CoNiSb6 [C2/m], +2% biaxial strain in the (001) plane, other dimensions held / PET-OMat-S (machine-learned potential) / energy relative to the unstrained cell 10.55 meV/atom / mean in-plane stress, positive in tension 3.336 GPa
tetragonal PTO [#99] / DFT (PBEsol) / lowest optical phonon at the zone centre (negative if imaginary) 89.35 cm⁻¹ / mean electronic relative permittivity 7.191 / long-wavelength refractive index (mean over directions) 2.682 / birefringence (extraordinary less ordinary index) -0.111; vs observed: electronic permittivity = 7 (300 K), refractive index = 2.75 (tetragonal, at 589 nm)
HfCoGa₅ [#123], (001) biaxial strain, ε = -0.5% / optB88-vdW / volume 16.3 Å³ per atom
vacancy-ordered double perovskite cesium chloroplatinate, +1% uniaxial deformation along [111], cell otherwise fixed / PET-MAD-S 1.6 (machine-learned potential) / energy relative to the unstrained cell 0.200 meV/atom / uniaxial stress, positive in tension 0.209 GPa